First-principles data

Q: What does r²SCAN+U+rVV10 give for TlCrO2 in R-3m?
A: The magnetization M is 0.73 Bohr magnetons per atom.

Task: estimate the DFT-r2SCAN result for Ti3WRu4 in Im-3m.
Answer: ΔE<sub>f</sub> -0.54 eV per atom

Task: estimate the HSE06+D3 result for LiPS2 in C2/c.
Answer: atomic volume 18.9 Å^3/atom

Q: What does DFT-PBE give for LiBH<sub>4</sub> in I-4, no. 82?
A: The ΔE<sub>f</sub> is -0.31 eV per atom.
Measurements on LiBH4 (Pnma) find a formation enthalpy of -0.319 eV/atom (298 K).

Task: estimate the DFT-r2SCAN result for laurionite-type Pb(OH)I.
Answer: highest Γ-point phonon frequency without LO–TO splitting 3721 1/cm, strongest Raman mode frequency 51 1/cm, Raman scattering efficiency of the strongest peak above 50 cm⁻¹ 997.2 10⁻⁹ per cm and steradian, Raman efficiency summed over all non-longitudinal modes above 50 cm⁻¹ 2994.2 10⁻⁹ per cm and steradian and contribution of the strongest Raman mode to the total peak area above 50 cm⁻¹ (without longitudinal optical modes) 33 %

Task: estimate the r²SCAN with the coupling to phonons result for Y<sub>2</sub>GeSi<sub>2</sub> in Immm, no. 71.
Answer: r2SCAN Sommerfeld coefficient 3.79 mJ/(mol K²)

Q: What does r²SCAN+rVV10 give for Ag2IrNbS4 in R3m?
A: The atomic volume is 19.2 Å^3/atom.

Task: estimate the DFT-r2SCAN result for BaSn<sub>4</sub>O<sub>2</sub>(BO<sub>3</sub>)<sub>2</sub> in P-1, no. 2.
Answer: ΔE<sub>f</sub> -2.05 eV per atom

Q: What does DFT-r2SCAN give for Li2MgSb in Fm-3m?
A: The density is 3.44 g cm⁻³, the cohesive energy is 2.27 eV per atom and the N(E<sub>F</sub>) is 0.271 per eV per atom.

Q: What does DFT-r2SCAN give for Na<sub>2</sub>AgSn in F-43m, no. 216?
A: The atomic volume is 22.2 Å^3/atom.

Q: What does DFT-r2SCAN give for NaSr<sub>3</sub>SbO<sub>6</sub> in R-3c, no. 167?
A: The density is 5.23 g cm⁻³, the signed distance to the hull of all other phases (positive above) is -73 meV/atom and the cohesive energy is 4.95 eV per atom.

Task: estimate the r²SCAN+rVV10, for the best-conducting or the mean polarisation result for t-PtBi<sub>2</sub>.
Answer: lowest plasmon energy (best-conducting or mean polarization) 13.85 eV

Task: estimate the DFT-r2SCAN result for Sn<sub>3</sub>Si in F-43m, no. 216.
Answer: atomic volume 31.2 Å^3/atom

Task: estimate the derived from G₀W₀@r²SCAN (with r²SCAN's spin-orbit coupling added) result for cubic ZrOS.
Answer: theoretical abs(E<sub>g</sub>(G0W0+SOC) − 0.8 eV) 2.95 eV

Q: What does r²SCAN+rVV10 give for Sn2(BO3)F in P321?
A: The theoretical electronic band gap is 1.31 eV.

Q: What does DFT-PBEsol give for AgBe₂AlS₄ in R3m?
A: The magnetization M is 0.00 Bohr magnetons per atom.